First-principles data

- a-InGaZnO (In:Ga:Zn = 4:1:1), O atom (neighbours In at 2.17 Å (which has 6 O), In at 2.20 Å (6 O), In at 2.22 Å (5 O), In at 2.35 Å (6 O); 3.88 Å from the defect) at an O vacancy holding one H (charge +1; as H on metal; the missing O was bonded to 4 In; nearest metals In at 2.0 Å, In at 2.1 Å, In at 2.2 Å, In at 2.8 Å and In at 3.7 Å): LAK on r²SCAN geometries (remark: such values missed their lab check; a learned potential made the glass) ¹⁷O NMR quadrupolar coupling parameter C_Q 1.82 MHz, asymmetry parameter of the nuclear quadrupole interaction 0.28
- amorphous InGaZnO4 (a-InGaZnO4), O atom (bonded to 1 In and 2 Zn at 1.87 to 2.04 Å), sample 7, generated by quenching, no defect introduced: r²SCAN with semicore states (remark: such values missed their lab check; a learned potential made the glass; the sign means little, as η is near 1) ¹⁷O NMR quadrupolar coupling parameter C_Q -3.14 MHz
- a-InGaZnO (In:Ga:Zn = 1:1:4), O atom (bonded to 3 In and 1 Zn; 3.89 Å from the defect) at interstitial H (charge +1; as a hydroxyl; nearest metals Zn at 2.5 Å, In at 2.6 Å, Ga at 2.7 Å, In at 2.8 Å and Zn at 2.9 Å): HSE06 on r²SCAN geometries (remark: such values missed their lab check; a learned potential made the glass) ¹⁷O NMR quadrupolar coupling parameter C_Q 2.35 MHz
- a-InGaZnO (In:Ga:Zn = 1:3:2), O atom (bonded to 1 Ga and 3 Zn; 3.54 Å from the defect) at an O vacancy holding one H (charge -1; as H on metal; the missing O was bonded to 1 In and 2 Ga; nearest metals Ga at 1.8 Å, Ga at 2.0 Å, Ga at 2.8 Å, In at 3.0 Å and Zn at 3.3 Å): HSE06 on r²SCAN geometries (remark: such values missed their lab check; a learned potential made the glass; metals trap two of the electrons, and in HSE06 such forms are almost never as stable as charge +1; includes a lasting rearrangement of the glass) ¹⁷O NMR quadrupolar coupling parameter C_Q 3.02 MHz
- amorphous In-Ga mixed oxide with a molar In-to-Ga ratio of 1:5, O atom (neighbours Ga at 1.87 Å (which has 4 O), Ga at 1.93 Å (4 O), Ga at 2.01 Å (4 O); 1.69 Å from the defect) at an O vacancy (charge +2; the missing O was bonded to 3 Ga; nearest metals Ga at 1.7 Å, Ga at 2.1 Å, Ga at 2.2 Å, Ga at 2.4 Å and Ga at 3.2 Å): r2SCAN (remark: such values missed their lab check; a learned potential made the glass) ¹⁷O NMR quadrupolar coupling parameter C_Q 5.96 MHz, asymmetry parameter of the nuclear quadrupole interaction 0.23
- a-InGaZnO (In:Ga:Zn = 2:1:3), O atom (bonded to 1 Ga and 2 Zn at 1.90 to 1.92 Å), sample 2, generated by quenching, no defect introduced: HSE06 on r²SCAN geometries (remark: such values missed their lab check; a learned potential made the glass) ¹⁷O NMR quadrupolar coupling parameter C_Q 4.76 MHz
- amorphous In-Zn mixed oxide with a molar In-to-Zn ratio of 1:1, O atom (bonded to 4 Zn; 3.46 Å from the defect) at interstitial H (charge -1; as a hydroxyl; nearest metals Zn at 2.7 Å, In at 2.7 Å, In at 2.8 Å, Zn at 2.8 Å and In at 3.0 Å): HSE06 on r²SCAN geometries (remark: such values missed their lab check; a learned potential made the glass; it may ionize in a larger cell; metals trap two of the electrons, and in HSE06 such forms are almost never as stable as charge +1; includes a lasting rearrangement of the glass) ¹⁷O NMR quadrupolar coupling parameter C_Q -2.13 MHz
- a-InGaZnO (In:Ga:Zn = 2:2:1), O atom (bonded to 1 Ga and 2 Zn at 1.83 to 1.91 Å), sample 6, generated by quenching, no defect introduced: HSE06 on r²SCAN geometries (remark: such values missed their lab check; a learned potential made the glass) ¹⁷O NMR quadrupolar coupling parameter C_Q 5.23 MHz
- a-InGaZnO (In:Ga:Zn = 2:1:1), O atom (bonded to 3 In and 1 Zn; 3.83 Å from the defect) at interstitial H (charge +1; as a hydroxyl; nearest metals Ga at 2.5 Å, Zn at 2.6 Å, In at 2.7 Å, Zn at 2.8 Å and In at 3.0 Å): HSE06 on r²SCAN geometries (remark: such values missed their lab check; a learned potential made the glass; includes a lasting rearrangement of the glass; the sign means little, as η is near 1) ¹⁷O NMR quadrupolar coupling parameter C_Q 1.75 MHz
- amorphous Ga2O3 (a-Ga2O3), O atom (neighbours Ga at 1.84 Å (which has 4 O), Ga at 1.88 Å (4 O), Ga at 1.95 Å (5 O); 2.58 Å from the defect) at interstitial H (charge -1; as H on metal; nearest metals Ga at 1.6 Å, Ga at 2.5 Å, Ga at 2.6 Å, Ga at 2.8 Å and Ga at 3.7 Å): LAK on r²SCAN geometries (remark: such values missed their lab check; a learned potential made the glass; usually not the lowest form at this charge; includes a lasting rearrangement of the glass) ¹⁷O NMR quadrupolar coupling parameter C_Q 5.84 MHz, asymmetry parameter of the nuclear quadrupole interaction 0.36
- a-InGaZnO (In:Ga:Zn = 5:1:6), O atom (bonded to 3 In and 1 Zn; 2.58 Å from the defect) at an O vacancy holding two H (charge +2; as one H on metal and a hydroxyl; the missing O was bonded to 1 In, 1 Ga and 1 Zn; nearest metals Zn at 1.7 Å, Ga at 2.0 Å, In at 2.8 Å, Zn at 3.3 Å and Zn at 3.3 Å): r2SCAN (remark: such values missed their lab check; a learned potential made the glass; the sign means little, as η is near 1) ¹⁷O NMR quadrupolar coupling parameter C_Q 1.14 MHz, asymmetry parameter of the nuclear quadrupole interaction 0.94
- a-InGaZnO (In:Ga:Zn = 2:1:2), O atom (bonded to 2 In, 1 Ga and 1 Zn; 2.89 Å from the defect) at an O vacancy holding two H (charge +2; as one H on metal and a hydroxyl; the missing O was bonded to 3 In and 1 Ga; nearest metals Ga at 1.8 Å, In at 2.3 Å, In at 2.5 Å, In at 2.5 Å and Ga at 3.6 Å): HSE06 on r²SCAN geometries (remark: such values missed their lab check; a learned potential made the glass) ¹⁷O NMR quadrupolar coupling parameter C_Q 3.08 MHz
- amorphous Ga-Zn mixed oxide with a molar Ga-to-Zn ratio of 1:2, O atom (bonded to 2 Ga and 1 Zn at 1.82 to 1.98 Å) (the higher in coupling of 2 such), sample 1, generated by quenching, no defect introduced: r2SCAN (remark: such values missed their lab check; a learned potential made the glass) ¹⁷O NMR quadrupolar coupling parameter C_Q 6.06 MHz, asymmetry parameter of the nuclear quadrupole interaction 0.31
- amorphous In2O3 (a-In2O3), O atom (bonded to 4 In at 2.17 to 2.33 Å), sample 1, generated by quenching, no defect introduced: r²SCAN with semicore states (remark: such values missed their lab check; a learned potential made the glass) ¹⁷O NMR quadrupolar coupling parameter C_Q 2.49 MHz
- a-InGaZnO (In:Ga:Zn = 5:1:3), O atom (bonded to 1 Ga and 2 Zn at 1.83 to 1.93 Å), sample 3, generated by quenching, no defect introduced: r²SCAN with semicore states (remark: such values missed their lab check; a learned potential made the glass) ¹⁷O NMR quadrupolar coupling parameter C_Q 4.34 MHz
- amorphous In-Zn mixed oxide with a molar In-to-Zn ratio of 1:2, O atom (bonded to 2 In and 2 Zn at 1.95 to 2.36 Å), sample 1, generated by quenching, no defect introduced: r²SCAN with semicore states (remark: such values missed their lab check; a learned potential made the glass; the sign means little, as η is near 1) ¹⁷O NMR quadrupolar coupling parameter C_Q 1.26 MHz
- amorphous In-Zn mixed oxide with a molar In-to-Zn ratio of 1:3, O atom (bonded to 2 In and 2 Zn; to 3 In and 2 Zn without the defect; 2.88 Å from the defect) at an O vacancy (charge 0; the missing O was bonded to 1 In and 3 Zn; nearest metals Zn at 1.7 Å, Zn at 1.9 Å, In at 2.2 Å, Zn at 2.4 Å and Zn at 3.1 Å): LAK on r²SCAN geometries (remark: such values missed their lab check; a learned potential made the glass; it may ionize in a larger cell) ¹⁷O NMR quadrupolar coupling parameter C_Q 1.19 MHz
- amorphous In-Ga-Zn oxide (In:Ga:Zn = 4:2:3), O atom (bonded to 4 Zn; 3.75 Å from the defect) at an O vacancy holding one H (charge +1; as H on metal; the missing O was bonded to 1 In, 1 Ga and 1 Zn; nearest metals Ga at 2.0 Å, Zn at 2.0 Å, In at 2.2 Å, In at 3.2 Å and In at 3.3 Å): r2SCAN (remark: such values missed their lab check; a learned potential made the glass; includes a lasting rearrangement of the glass) ¹⁷O NMR quadrupolar coupling parameter C_Q 1.61 MHz, asymmetry parameter of the nuclear quadrupole interaction 0.79
- amorphous In-Ga mixed oxide with a molar In-to-Ga ratio of 1:1, O atom (of a hydroxyl; neighbours In at 2.13 Å (which has 6 O), In at 2.16 Å (5 O), Ga at 2.28 Å (6 O); H at 0.985 Å; 0.99 Å from the defect) at interstitial H (charge +1; as a hydroxyl; nearest metals In at 2.6 Å, Ga at 2.8 Å, In at 2.8 Å, Ga at 3.0 Å and Ga at 3.0 Å): HSE06 on r²SCAN geometries (remark: such values missed their lab check; a learned potential made the glass) ¹⁷O NMR quadrupolar coupling parameter C_Q -5.59 MHz, asymmetry parameter of the nuclear quadrupole interaction 0.11
- a-InGaZnO (In:Ga:Zn = 1:1:2), O atom (bonded to 1 In, 1 Ga and 2 Zn at 1.88 to 2.31 Å), sample 5, generated by quenching, no defect introduced: r²SCAN with semicore states (remark: such values missed their lab check; a learned potential made the glass; the sign means little, as η is near 1) ¹⁷O NMR quadrupolar coupling parameter C_Q -3.41 MHz
- amorphous Ga-Zn mixed oxide with a molar Ga-to-Zn ratio of 2:1, O atom (bonded to 2 Ga and 1 Zn at 1.81 to 2.04 Å), sample 1, generated by quenching, no defect introduced: LAK on r²SCAN geometries (remark: such values missed their lab check; a learned potential made the glass; the sign means little, as η is near 1) ¹⁷O NMR quadrupolar coupling parameter C_Q -5.05 MHz
- a-InGaZnO (In:Ga:Zn = 2:3:1), O atom (bonded to 1 In and 2 Ga at 1.84 to 2.41 Å), sample 2, generated by quenching, no defect introduced: r2SCAN (remark: such values missed their lab check; a learned potential made the glass) ¹⁷O NMR quadrupolar coupling parameter C_Q 4.11 MHz, asymmetry parameter of the nuclear quadrupole interaction 0.78
- a-InGaZnO (In:Ga:Zn = 3:1:1), O atom (bonded to 3 In and 1 Zn; 2.59 Å from the defect) at an O vacancy holding two H (charge 0; as two H on metals; the missing O was bonded to 2 In and 2 Zn; nearest metals Zn at 1.9 Å, In at 2.2 Å, Zn at 2.5 Å, In at 2.5 Å and Zn at 3.0 Å): r2SCAN (remark: such values missed their lab check; a learned potential made the glass) ¹⁷O NMR quadrupolar coupling parameter C_Q -2.28 MHz, asymmetry parameter of the nuclear quadrupole interaction 0.63
- amorphous In-Zn mixed oxide with a molar In-to-Zn ratio of 5:1, O atom (bonded to 3 In; 3.10 Å from the defect) at interstitial H (charge -1; as a hydroxyl; nearest metals In at 2.6 Å, In at 2.7 Å, In at 2.8 Å, In at 2.9 Å and In at 2.9 Å): HSE06 on r²SCAN geometries (remark: such values missed their lab check; a learned potential made the glass; it may ionize in a larger cell; metals trap two of the electrons, and in HSE06 such forms are almost never as stable as charge +1; includes a lasting rearrangement of the glass) ¹⁷O NMR quadrupolar coupling parameter C_Q 4.19 MHz
- amorphous In-Ga mixed oxide with a molar In-to-Ga ratio of 3:1, O atom (bonded to 4 In at 2.18 to 2.33 Å), sample 1, generated by quenching, no defect introduced: r²SCAN with semicore states (remark: such values missed their lab check; a learned potential made the glass) ¹⁷O NMR quadrupolar coupling parameter C_Q 1.39 MHz
- amorphous In-Ga mixed oxide with a molar In-to-Ga ratio of 1:2, O atom (bonded to 1 In and 2 Ga; 3.18 Å from the defect) at an O vacancy (charge 0; the missing O was bonded to 1 In and 2 Ga; nearest metals Ga at 1.6 Å, Ga at 1.8 Å, In at 2.2 Å, Ga at 3.2 Å and Ga at 3.5 Å): LAK on r²SCAN geometries (remark: such values missed their lab check; a learned potential made the glass) ¹⁷O NMR quadrupolar coupling parameter C_Q 5.93 MHz
- amorphous In-Ga-Zn oxide (In:Ga:Zn = 1:2:1), O atom (bonded to 2 In, 1 Ga and 1 Zn; 2.76 Å from the defect) at interstitial H (charge -1; as H on metal; nearest metals Zn at 1.7 Å, Ga at 1.9 Å, Zn at 2.6 Å, Ga at 2.9 Å and In at 3.0 Å): HSE06 on r²SCAN geometries (remark: such values missed their lab check; a learned potential made the glass; usually not the lowest form at this charge; includes a lasting rearrangement of the glass) ¹⁷O NMR quadrupolar coupling parameter C_Q -2.31 MHz
- a-InGaZnO (In:Ga:Zn = 1:3:6), O atom (bonded to 3 Zn; to 1 In and 2 Zn without the defect; 2.94 Å from the defect) at an O vacancy holding one H (charge -1; as H on metal; the missing O was bonded to 1 In, 1 Ga and 2 Zn; nearest metals Ga at 1.9 Å, Zn at 2.0 Å, Zn at 2.3 Å, In at 2.9 Å and Zn at 3.5 Å): LAK on r²SCAN geometries (remark: such values missed their lab check; a learned potential made the glass; it may ionize in a larger cell; metals trap two of the electrons, and in HSE06 such forms are almost never as stable as charge +1) ¹⁷O NMR quadrupolar coupling parameter C_Q 4.82 MHz